Within GGA-PBEsol, neutral Ir_Ti in tetragonal Ti2Ir in I4/mmm (iridium-rich, 27 atoms/cell) is found to have a formation energy E_f of -0.48 eV.
Neutral Ag_i in tetragonal Ca2Ag3AlSn4 in P-4m2 (30-atom supercell, elemental reference states) was studied in r²SCAN, where its formation energy E_f equals 1.41 eV.